Calculated properties

- 6-layer WS2 stack with stacking sequence AbA CaC BcB CaC AbA BcB from bottom to top, atomic planes listed from the bottom, A/B/C for anions and a/b/c for cations: rev-vdW-DF2 with spin-orbit coupling (remark: not checked against measurements) V_2 − V_1 (mean electrostatic potential at each layer's atoms, layers numbered from the bottom) 68.4 mV, V_3 − V_2 (mean electrostatic potential at each layer's atoms, layers numbered from the bottom) 60.3 mV, V_4 − V_3 (mean electrostatic potential at each layer's atoms, layers numbered from the bottom) -60.2 mV, V_5 − V_4 (mean electrostatic potential at each layer's atoms, layers numbered from the bottom) -60.8 mV, V_6 − V_5 (mean electrostatic potential at each layer's atoms, layers numbered from the bottom) -68.4 mV
- MoSe2 stack of 5 layers with layer stacking AbA BcB CaC AbA CaC, sites lettered from the bottom, atomic planes listed from the bottom, A/B/C for anions and a/b/c for cations: r²SCAN+rVV10 (remark: not checked against measurements) V_2 − V_1 (mean electrostatic potential at each layer's atoms, layers numbered from the bottom) -40.3 mV, areal density of electrons transferred upward from layer 1 to layer 2 1.41 ×10¹² cm⁻², V_3 − V_2 (mean electrostatic potential at each layer's atoms, layers numbered from the bottom) -49.4 mV, areal density of electrons transferred upward from layer 2 to layer 3 1.51 ×10¹² cm⁻², V_4 − V_3 (mean electrostatic potential at each layer's atoms, layers numbered from the bottom) -47.8 mV, areal density of electrons transferred upward from layer 3 to layer 4 1.52 ×10¹² cm⁻²
- 4L GaSe (stacking sequence AbbA CaaC BccB CbbC, from the bottom), atomic planes listed from the bottom, A/B/C for anions and a/b/c for cations: rev-vdW-DF2 with spin-orbit coupling (remark: not checked against measurements) V_2 − V_1 (mean electrostatic potential at each layer's atoms, layers numbered from the bottom) 36.8 mV, V_3 − V_2 (mean electrostatic potential at each layer's atoms, layers numbered from the bottom) 24.2 mV, V_4 − V_3 (mean electrostatic potential at each layer's atoms, layers numbered from the bottom) -12.9 mV